{"compound": "galena (PbS)", "space_group": "Fm-3m", "method": "BLYP", "remark": "negative for an imaginary frequency, so the structure is unstable in this method", "zone-centre transverse optical phonon frequency [cm-1]": -49.6, "observed": "zone-centre TO phonon 8.2 meV (far-infrared reflection)"}
{"compound": "Mn3O4", "space_group": "I41/amd", "method": "DFT-HSE06", "remark": "the highest polar mode's", "zone-centre transverse optical phonon frequency [cm-1]": 610}